rhombohedral MgRh₂BiO₆ (R3, No. 146), neutral Rh_{Bi}, 40-atom cell by r²SCAN => average outward displacement of the defect's nearest neighbors -0.168 Å, largest displacement of a host atom 0.287 Å
Ag4Cu (P4/mmm), (110) surface, 6.1 Å film by HSE => DOS within ~0.2 eV of EF 0.270 states/eV per atom
tetragonal AuAgIn (I4mm, No. 107) by HSE (remark: doubtful: it includes the strain energy of another functional's geometry) => enthalpy of formation -0.06 eV atom⁻¹
tetragonal Zr₄NiCu (P4/mcc, No. 124), (1 0 1) surface plane, 8.0 Å film by r²SCAN => DOS within ~0.2 eV of EF 1.176 states/eV per atom
trigonal BaYZn₂Ge₂ (P3̄m1, No. 164), (112̄0) surface plane, 4.2 Å film by r2SCAN+SOC (remark: doubtful: it includes the strain energy of another functional's geometry) => γ_surf 1.00 J m-2
PtTe2 (P-3m1), Ga substituting for Pt, 1 in 9 by GGA-PBEsol => energy of substitution 0.74 eV
tetragonal Sc₅Ru₄In (P4/mmm, No. 123), (1 0 1) surface plane, 6.3 Å film by HISS => E_vac − EF 3.55 eV
tetragonal MnPd₉Au₂ (P4/mmm, No. 123), Cu_{Au}, 1 in 4 by GGA-PBEsol => DOS within ~0.4 eV of EF 1.078 states/eV per atom, highest spin magnetic moment among all atomic sites 3.933 μB